{"compound": "WMo3S2Te6", "space_group": "Pm", "system": "bismuth at the molybdenum position (BiMo) (site 3 of 3), 1/6 substitution", "method": "r²SCAN+SOC", "remark": "doubtful: it includes the strain energy of another functional's geometry", "substitution energy [eV]": 2.60}
{"compound": "Ta3Sn", "space_group": "Pm-3n", "system": "nickel at the tantalum position (NiTa), 1/24 substitution", "method": "DFT (PBEsol)", "substitution energy [eV]": 0.16}
{"compound": "Cs3LaI6", "space_group": "P42/m", "system": "selenium at the iodine position (SeI) (5-fold site), 1/24 substitution", "method": "DFT (PBEsol)", "substitution energy [eV]": 2.14}
{"compound": "moissanite-6H (SiC)", "system": "oxygen at the carbon position (OC) (site 3 of 3), 1/24 substitution", "method": "DFT (PBEsol)", "remark": "doubtful: the cell, or its vacuum, may be too small for this result", "substitution energy [eV]": -0.69}